formula, symmetry, case, theory, remark, result
cubic Co1 V1, Pm-3m, -, PBEsol+DMFT, -, largest long-lived d-shell local moment in the paramagnetic state 0.826 μB; largest instantaneous d-electron local moment 1.985 μB; mass enhancement m*/m 2.233
Hf3MoN4, I4/mmm, -, PBEsol+DMFT, -, largest long-lived d-shell local moment in the paramagnetic state 0.351 μB; largest instantaneous d-electron local moment 1.635 μB; mass enhancement m*/m 1.209
Ir2RhAl3, Cmmm, -1% biaxial strain in the (001) plane, PBEsol+DMFT, -, largest long-lived d-shell local moment in the paramagnetic state 0.059 μB; largest instantaneous d-electron local moment 1.113 μB; mass enhancement m*/m 1.028
trigonal Mo1 Se3 Te1 Zr1, P3m1, -, PBEsol+DMFT, -, largest long-lived d-shell local moment in the paramagnetic state 0.034 μB; largest instantaneous d-electron local moment 1.803 μB; mass enhancement m*/m 1.024
C40 VSi₂, P6₄22, -, PBEsol+DMFT, -, largest long-lived d-shell local moment in the paramagnetic state 0.227 μB; largest instantaneous d-electron local moment 1.831 μB; mass enhancement m*/m 1.216
B2 FeSi, -, -, PBEsol+DMFT, -, largest long-lived d-shell local moment in the paramagnetic state 0.112 μB; largest instantaneous d-electron local moment 1.551 μB; mass enhancement m*/m 1.296
tetragonal Nb2 Pd1 Pt3 Ti6, I4mm, -, PBEsol+DMFT, -, largest long-lived d-shell local moment in the paramagnetic state 0.241 μB; largest instantaneous d-electron local moment 1.763 μB; mass enhancement m*/m 1.180
trigonal Hf1 S6 Ti1 Zr1, P3m1, -, PBEsol+DMFT, -, largest long-lived d-shell local moment in the paramagnetic state 0.000 μB; largest instantaneous d-electron local moment 1.412 μB
rhombohedral Hg1 Mn3 S2 Te2, R3m, at the lattice parameters of HgZn₃S₂Te₂, PBEsol+DMFT, -, largest long-lived d-shell local moment in the paramagnetic state 4.463 μB; largest instantaneous d-electron local moment 4.511 μB
cubic Pd3 V1, Pm-3m, -, PBEsol+DMFT, not the ground state, largest long-lived d-shell local moment in the paramagnetic state 1.741 μB; largest instantaneous d-electron local moment 2.448 μB; mass enhancement m*/m 2.606
triclinic O3 Ti1 Zn1, P-1, (001) in-plane biaxial strain of +2%, PBEsol+DMFT, -, largest long-lived d-shell local moment in the paramagnetic state 0.029 μB; largest instantaneous d-electron local moment 1.191 μB
Mo3N2, R-3c, -, PBEsol+DMFT, -, largest long-lived d-shell local moment in the paramagnetic state 0.107 μB; largest instantaneous d-electron local moment 1.721 μB; mass enhancement m*/m 1.126